Calculated properties

r-BN, 2D sheet, 2-layer stack | LDA (remark: doubtful) | electron affinity: 1.82 eV; vs expt.: BN (cubic, F-43m): electron affinity -0.3 eV
GaAl5N6 [Cm], C substituting for N (site 2 of 6), 1 in 18 | PBE | lattice constant a: 11.54 Å | lattice constant b: 3.163 Å | lattice constant c: 7.412 Å | mean distance from the doped site to its 4 nearest neighbours: 1.974 Å | change in volume per atom: 0.987 %
Co3S4 [I41/amd], Ga substituting for Co (4-fold site), 1 in 12 | PBEsol (remark: doubtful: it includes the strain energy of another functional's geometry) | substitution energy: 0.15 eV
rutile GeO2 [P42/mnm], neutral Ge vacancy, 24-atom cell, O-rich | LAK (remark: doubtful: it includes the strain energy of another functional's geometry) | defect formation energy: 6.55 eV
SnSi7 [P3m1], neutral Sn vacancy, 32-atom cell | GFN1-xTB (tight binding) | density of states within about 0.4 eV of the Fermi level: 0.323 states/eV per atom
HfMoN2 (11-20) surface [No. 187], 7.4 Å thick layer | LDA (remark: doubtful: it includes the strain energy of another functional's geometry) | surface energy: 2.77 J/m2
TaW2N3 (11-20) surface [No. 187], 8.7 Å thick layer | PBE | mean distance to the nearest neighbour: 2.127 Å | distance between the film's outermost nuclei: 7.172 Å | shortest distance between two atoms: 2.058 Å
tetradymite Bi2Te2S, 2D sheet, 2-layer stack | PBEsol | ionization energy: 5.27 eV